Computed values

With r²SCAN, we obtain for tetragonal sodium lanthanum disulfide in I4$_1$/amd an E$_f$ of -2.1 eV/atom.
Calculations on tetragonal AlW$_2$B$_2$ in P4/mbm with r²SCAN yield an E$_f$ of -0.3 eV/atom.
Calculations on cubic BiNiTi in F$\bar{4}$3m with r2SCAN+rVV10 yield an E$_f$ of -0.2 eV/atom.
Calculations on alpha-quartz silicon(IV) oxide with r²SCAN yield an E$_f$ of -3.0 eV/atom. Experiment gives it a formation enthalpy of -910.7 kJ/mol, or -3.146 eV/atom (alpha quartz, single crystal, 298.15 K).